DFT results

Formula & Symmetry & System & Theory & Mean atomic volume [Å³ per atom] \\
\hline
CoNi$_{2}$Ga$_{3}$ & P4/mmm, No. 123 & at p = 6 GPa & SevenNet-0 (machine-learned potential) & 11.8 \\